Computed values

1. VTiSiC3 in P3m1, at 6 GPa: HSE electronic density of states near the Fermi level (within about 0.2 eV) 0.256 states/eV per atom
2. tetragonal Mo3Ta in P4/mmm: DFT-LDA electronic density of states near the Fermi level (within about 0.2 eV) 0.507 states/eV per atom, ⟨v_F⟩ 6.862 10⁵ m/s
3. trigonal In3Ni2 in P-3m1, uniaxial strain ε = -1.6% along [11-20]: r²SCAN+rVV10 electronic density of states near the Fermi level (within about 0.2 eV) 0.305 states/eV per atom, E_strained − E_unstrained 1.814 meV/atom, uniaxial stress σ (positive in tension) -2.115 GPa
4. monoclinic HfSi4Ti2W in Pm, at the lattice parameters of HfZrTi2Si4: HSE electronic density of states near the Fermi level (within about 0.2 eV) 0.390 states/eV per atom